| formula | symmetry | functional | result |
|---|---|---|---|
| monoclinic V3Cr2Ga2 | C2/m | r2SCAN | largest magnetic moment from the spin density integrated over an atomic sphere 2.09 μ_B |
| monoclinic RbKAgCl3 | P2_1/m | r²SCAN+rVV10 | conduction-band effective mass 0.77 m_0 |